Calculated properties

[r²SCAN] amorphous InGaZnO4 (cooled at 3 K/ps), O atom (bonded to 2 In and 1 Ga; to 2 In, 1 Ga and 1 Zn without the defect; 2.77 Å from the defect) at an O vacancy (charge +2; the missing O was bonded to 3 In; nearest metals In at 1.9 Å, In at 2.3 Å, In at 2.3 Å, Ga at 3.0 Å and Ga at 3.5 Å) (remark: such values missed their lab check; a learned potential made the glass): oxygen-17 quadrupolar coupling C_Q = 3.94 MHz, quadrupolar asymmetry = 0.39